Task: estimate the r²SCAN result for antimony replacing germanium (Sb_Ge) (site 2 of 5) in ordered Si0.5Ge2.5N4 [Pm, monoclinic] (dopant: Sb, 10%).
Answer: lattice constant a 7.912 Å, length of lattice vector b 3.099 Å, c lattice constant 7.987 Å, average distance from the dopant site to its 4 nearest neighbors 2.033 Å and per-atom volume change ΔV/V0 2.538 %

Task: estimate the GGA-PBEsol result for ordered Hf0.75Zr0.25O2 [I-42m, tetragonal].
Answer: lattice constant a 5.036 Å and c lattice constant 10.28 Å

Q: What does GGA-PBE give for ordered AlP0.5As0.5 [P-4m2, tetragonal]?
A: The lattice constant a is 3.972 Å and the c lattice constant is 5.616 Å.

Task: estimate the GGA-PBEsol result for lead replacing copper (Pb_Cu) in SrCuP [P6_3/mmc, hexagonal] (1-in-8 replacement).
Answer: lattice constant a 4.098 Å, c lattice constant 8.707 Å, average distance from the dopant site to its 3 nearest neighbors 2.667 Å and per-atom volume change ΔV/V0 4.786 %